DFT results

1. interstitial oxygen close to the interface of m-HfO2(001) with amorphous SiO2, 0.3 Å into the monoclinic HfO2 from interface 2, bonded to 2 Si at charge +2, bonded to 2 Si at charge -2: HSE06 (remark: one site in one model; shallow levels aren't counted; the defect moves or rebonds away from this site; its depth differs with its charge) favored charge state at EF = EV of monoclinic HfO2 2 e, defect charge state favoured when the Fermi level sits at the conduction-band minimum of m-HfO2 -2 e